Formula; Space group; System; Method; Density of states within about 0.4 eV of the Fermi level [states/eV per atom]
Pd4AgO8; C2/m; N substituting for O (site 2 of 3), 1 in 16; GGA-PBEsol; 0.378
HfZrMoRh; P4mm; neutral Mo vacancy, 32-atom cell; HSE06 hybrid DFT; 0.686